DFT results

Q: What does DFT-r2SCAN give for tetragonal BaTiO3 (P4mm) (-2.4% biaxial strain in the (110) plane)?
A: The lattice constant a is 3.950 Å, the lattice constant c is 4.014 Å, the density is 6.187 g/cm³ and the mean distance to the nearest neighbour is 2.080 Å.
Experimentally, unstrained BaTiO3 (perovskite, P4mm) has a density of 6 g/cm³ (approximate). Experimentally, unstrained BaTiO3 (tetragonal, P4mm) has a = 3.98, c = 4.03 Å.

Task: estimate the r2SCAN+D3(BJ) result for Zr3SeTe5 (P3m1).
Answer: lattice constant a 3.949 Å, lattice constant c 19.97 Å, density 6.099 g/cm³, mean distance to the nearest neighbour 2.854 Å, shortest distance from Zr to its first shell of neighbours 2.697 Å and longest distance from Zr to its first shell of neighbours 2.921 Å

Task: estimate the DFT-r2SCAN result for Ca2Co4B4ON (Cmmm).
Answer: lattice constant a 4.879 Å, lattice constant b 10.32 Å, lattice constant c 4.878 Å, density 5.263 g/cm³ and mean distance to the nearest neighbour 1.828 Å

Task: estimate the DFT-r2SCAN result for ordered TaSi1.5Ge0.5C2 (R3m) (at 6 gigapascals).
Answer: lattice constant a 3.218 Å, lattice constant c 43.78 Å, density 7.189 g/cm³, mean distance to the nearest neighbour 1.959 Å and mean distance from the Ta site to its 4 nearest neighbours 2.081 Å